DFT results

AlAs₂Ga₂Sb in No. 44 (-2.25% uniaxial deformation along [100]) was studied in PET-OMAD-S (machine-learned potential), where its lowest optical phonon at the zone centre (negative if imaginary) equals 62.15 cm⁻¹.
AgIO₄ in No. 121 ((001) in-plane biaxial strain of +2%, no out-of-plane cell relaxation) was studied in vdW-DF, where its lowest optical phonon at the zone centre (negative if imaginary) equals 61.82 cm⁻¹.